Computed values

r²SCAN with semicore states gives an O atom (bonded to 1 In and 2 Ga at 1.88 to 2.15 Å) in amorphous InGaZnO4 (cooled at 270 K/ps) (defect-free, quenched sample 4) (remark: such values missed their lab check; a learned potential made the glass; the sign means little, as η is near 1) a ¹⁷O quadrupole coupling constant (C_Q) of 5.31 MHz.